According to ωB97M-V//r2SCAN+rVV10, the reaction O-H* + O-Ru(C5H5)* → (O)2Ru* + CpH (later ligand exchange; following O-H* + RuCp2 → O-Ru(C5H5)* + CpH; the grafted Ru is bonded to one O and one OH of the surface) on amorphous SiO2 with a surface OH concentration of 4.1 per nm² (cell cross-section 1.45 nm² parallel to the surface) (remark: r2SCAN+rVV10 missed its lab check on barriers; a spin crossing wasn't calculated; may be largely strain; one patch of a glass that a learned potential made) has an activation energy of 1.36 eV, a reverse activation energy from the adsorbed products of 0.32 eV and an Ea,overall incl. desorption (largest energy increase from any state to a later one) of 3.72 eV.

According to rev-vdW-DF2//r2SCAN+rVV10, the reaction SbH3(g) → SbH2* + H* (dissociative adsorption) at neighbouring atoms of two dimers in one row (bare Si and bare Si) on clean (001) surface of silicon with 2×1 periodicity (cell cross-section 2.36 nm² parallel to the surface) (remark: r2SCAN+rVV10 missed its lab check on barriers; a state with two lone dangling bonds may have a lower, spin-polarized form) has an energy barrier measured from the adsorbed state of 0.09 eV, a transition-state energy relative to the separated reactants of -0.53 eV and an activation energy of the reverse reaction of 1.58 eV.

At the ωB97M-V//r2SCAN+rVV10 level, the reaction C2H3O2* + H* → AcOH at a full inhibitor layer of acetic acid (bound by AcOH + NH2* → C2H3O2* + NH3; 4.3 per nm²) on a-Si3N4 with an areal density of 4.3 per nm² for NH2 and 4.3 per nm² for NH (cell footprint 1.16 nm²) (remark: r2SCAN+rVV10 missed its lab check on layers' densities and losses; a higher saddle may lie on the way; its edge-sharing tetrahedra may be unusually reactive; one patch of a glass that a learned potential made; the saddle may be that of another motion; the slab has a lower form) shows an activation barrier of 2.20 eV.